Computed values

| crystal | space group | functional | result |
|---|---|---|---|
| hexagonal Laves phase VBe₂ | - | r2SCAN | unscreened Drude ħω_p 2.88 eV; smallest eigenvalue of the unscreened plasma frequency tensor 2.81 eV; lowest plasmon energy ħω_pl 20.54 eV; plasmonic quality factor −ε1/ε2 at 633 nm 0.09; opaque-surface solar absorptance α_sol 39 %; light transmittance τv of a 10 nm layer 18 % |
| Ti₄Mo₃Pd | Pmmm, #47 | r2SCAN | unscreened Drude ħω_p 5.44 eV; smallest eigenvalue of the unscreened plasma frequency tensor 4.26 eV; lowest plasmon energy ħω_pl 10.75 eV; plasmonic quality factor −ε1/ε2 at 633 nm 0.18; opaque-surface solar absorptance α_sol 34 %; light transmittance τv of a 10 nm layer 20 % |
| BaZn5 | Cmcm | r2SCAN | unscreened Drude ħω_p 3.93 eV; smallest eigenvalue of the unscreened plasma frequency tensor 3.36 eV; lowest plasmon energy ħω_pl 10.55 eV; plasmonic quality factor −ε1/ε2 at 633 nm 0.03; opaque-surface solar absorptance α_sol 38 %; light transmittance τv of a 10 nm layer 17 % |
| ScCoIr | Imma, #74 | r2SCAN | unscreened Drude ħω_p 3.83 eV; smallest eigenvalue of the unscreened plasma frequency tensor 3.72 eV; plasmonic quality factor −ε1/ε2 at 633 nm 0.14; opaque-surface solar absorptance α_sol 38 %; light transmittance τv of a 10 nm layer 17 %; width of the hyperbolic region 0.00 eV |
| PdGaAl | I4mm, #107 | r2SCAN | unscreened Drude ħω_p 6.96 eV; smallest eigenvalue of the unscreened plasma frequency tensor 4.25 eV; lowest plasmon energy ħω_pl 16.89 eV; plasmonic quality factor −ε1/ε2 at 633 nm 0.03; opaque-surface solar absorptance α_sol 37 %; light transmittance τv of a 10 nm layer 23 % |
| Ca₂CoCuN | P4/mmm, #123 | r2SCAN | unscreened Drude ħω_p 3.43 eV; smallest eigenvalue of the unscreened plasma frequency tensor 3.26 eV; lowest plasmon energy ħω_pl 7.44 eV; plasmonic quality factor −ε1/ε2 at 633 nm 0.07; opaque-surface solar absorptance α_sol 50 %; light transmittance τv of a 10 nm layer 37 % |
| LaSc₅Al₃ | P6₃/mcm, #193 | r2SCAN | unscreened Drude ħω_p 2.47 eV; smallest eigenvalue of the unscreened plasma frequency tensor 1.56 eV; lowest plasmon energy ħω_pl 13.29 eV; plasmonic quality factor −ε1/ε2 at 633 nm 0.05; opaque-surface solar absorptance α_sol 44 %; light transmittance τv of a 10 nm layer 29 % |
| Hf₂PdPt₅ | Pbam, #55 | r2SCAN | unscreened Drude ħω_p 2.38 eV; lowest plasmon energy ħω_pl 22.72 eV; threshold photon energy ħω_ib for interband absorption 0.85 eV; opaque-surface solar absorptance α_sol 45 %; light transmittance τv of a 10 nm layer 12 %; width of the hyperbolic region 0.00 eV |
| SrMg₂GeSi | I4mm, #107 | r2SCAN | unscreened Drude ħω_p 2.68 eV; smallest eigenvalue of the unscreened plasma frequency tensor 2.58 eV; lowest plasmon energy ħω_pl 13.01 eV; opaque-surface solar absorptance α_sol 55 %; light transmittance τv of a 10 nm layer 24 %; width of the hyperbolic region 0.00 eV |
| TiNb₁₁ | Cmmm, #65 | r2SCAN | unscreened Drude ħω_p 6.22 eV; smallest eigenvalue of the unscreened plasma frequency tensor 5.64 eV; lowest plasmon energy ħω_pl 10.59 eV; plasmonic quality factor −ε1/ε2 at 633 nm 0.20; opaque-surface solar absorptance α_sol 30 %; light transmittance τv of a 10 nm layer 24 % |
| Ba₂PdNbO₆ | Fm3̄m, #225 | r2SCAN | unscreened Drude ħω_p 2.69 eV; lowest plasmon energy ħω_pl 1.35 eV; above-plasmon transparency window width 0.78 eV; opaque-surface solar absorptance α_sol 70 %; light transmittance τv of a 10 nm layer 83 %; ⟨ε2^inter⟩ (800–2500 nm) 4.9 |
| Sr4YSe5 | I4/m | r2SCAN+rVV10 | unscreened Drude ħω_p 2.68 eV; smallest eigenvalue of the unscreened plasma frequency tensor 2.54 eV; lowest plasmon energy ħω_pl 1.30 eV; above-plasmon transparency window width 2.15 eV; opaque-surface solar absorptance α_sol 74 %; light transmittance τv of a 10 nm layer 94 % |
| MnAlP | Pnma, #62 | r2SCAN | unscreened Drude ħω_p 2.52 eV; smallest eigenvalue of the unscreened plasma frequency tensor 2.07 eV; lowest plasmon energy ħω_pl 20.58 eV; opaque-surface solar absorptance α_sol 47 %; light transmittance τv of a 10 nm layer 17 %; width of the hyperbolic region 0.00 eV |
| TaNbBeB | Amm2, #38 | r2SCAN | unscreened Drude ħω_p 4.86 eV; smallest eigenvalue of the unscreened plasma frequency tensor 3.96 eV; lowest plasmon energy ħω_pl 8.02 eV; opaque-surface solar absorptance α_sol 47 %; light transmittance τv of a 10 nm layer 24 %; width of the hyperbolic region 0.00 eV |
| CaCu₂Si₂ | P4/nmm, #129 | r2SCAN | unscreened Drude ħω_p 6.08 eV; smallest eigenvalue of the unscreened plasma frequency tensor 5.57 eV; lowest plasmon energy ħω_pl 15.43 eV; plasmonic quality factor −ε1/ε2 at 633 nm 0.41; opaque-surface solar absorptance α_sol 37 %; light transmittance τv of a 10 nm layer 38 % |
| AuSb₂P | Cm, #8 | r2SCAN | unscreened Drude ħω_p 6.84 eV; smallest eigenvalue of the unscreened plasma frequency tensor 5.95 eV; lowest plasmon energy ħω_pl 16.14 eV; plasmonic quality factor −ε1/ε2 at 633 nm 0.52; opaque-surface solar absorptance α_sol 30 %; light transmittance τv of a 10 nm layer 18 % |
| NiRhIr₂ | C2/m, #12 | r2SCAN | unscreened Drude ħω_p 6.68 eV; smallest eigenvalue of the unscreened plasma frequency tensor 5.20 eV; plasmonic quality factor −ε1/ε2 at 633 nm 0.81; opaque-surface solar absorptance α_sol 21 %; light transmittance τv of a 10 nm layer 11 %; width of the hyperbolic region 0.00 eV |
| AgMg₅S₆ | C2/m, #12 | r2SCAN | unscreened Drude ħω_p 1.65 eV; smallest eigenvalue of the unscreened plasma frequency tensor 0.73 eV; lowest plasmon energy ħω_pl 18.17 eV; opaque-surface solar absorptance α_sol 80 %; light transmittance τv of a 10 nm layer 88 %; width of the hyperbolic region 0.26 eV |
| Ru₂TaIn | P4/mmm, #123 | r2SCAN | unscreened Drude ħω_p 2.16 eV; smallest eigenvalue of the unscreened plasma frequency tensor 1.33 eV; lowest plasmon energy ħω_pl 16.84 eV; opaque-surface solar absorptance α_sol 47 %; light transmittance τv of a 10 nm layer 13 %; width of the hyperbolic region 0.00 eV |
| ErGa | Cmcm, #63 | r2SCAN | unscreened Drude ħω_p 3.40 eV; smallest eigenvalue of the unscreened plasma frequency tensor 2.78 eV; lowest plasmon energy ħω_pl 13.83 eV; opaque-surface solar absorptance α_sol 50 %; light transmittance τv of a 10 nm layer 33 %; width of the hyperbolic region 0.00 eV |
| CaAu₈Sn₂ | Immm, #71 | r2SCAN | unscreened Drude ħω_p 5.41 eV; smallest eigenvalue of the unscreened plasma frequency tensor 4.68 eV; lowest plasmon energy ħω_pl 10.65 eV; plasmonic quality factor −ε1/ε2 at 633 nm 0.83; opaque-surface solar absorptance α_sol 27 %; light transmittance τv of a 10 nm layer 25 % |
| IrZn | P6̄m2, #187 | r2SCAN | unscreened Drude ħω_p 7.22 eV; smallest eigenvalue of the unscreened plasma frequency tensor 6.42 eV; lowest plasmon energy ħω_pl 14.46 eV; plasmonic quality factor −ε1/ε2 at 633 nm 0.04; opaque-surface solar absorptance α_sol 35 %; light transmittance τv of a 10 nm layer 24 % |
| Mg₂Pd₃Sn₂ | R3m, #160 | r2SCAN | unscreened Drude ħω_p 5.90 eV; smallest eigenvalue of the unscreened plasma frequency tensor 5.32 eV; lowest plasmon energy ħω_pl 2.53 eV; above-plasmon transparency window width 0.00 eV; plasmonic quality factor −ε1/ε2 at 633 nm 1.7; opaque-surface solar absorptance α_sol 32 % |
| Zr10MoBi5 | I422 | r2SCAN | unscreened Drude ħω_p 2.20 eV; smallest eigenvalue of the unscreened plasma frequency tensor 1.51 eV; lowest plasmon energy ħω_pl 17.25 eV; opaque-surface solar absorptance α_sol 46 %; light transmittance τv of a 10 nm layer 27 %; width of the hyperbolic region 0.00 eV |